DFT results

| Formula | Symmetry | System | Functional | ρ [g/cc] | Volumetric strain with respect to the ideal crystal with an equal number of sites (error bar of at least 0.5 percentage points) [%] |
|---|---|---|---|---|---|
| copper dialuminide | I4/mcm, no. 140 | random distribution of P on the Al sublattice, 2.9 defects per 100 lattice sites, i.e. 4% of the Al sublattice | DFT-PBEsol | 4.54 | -0.7 |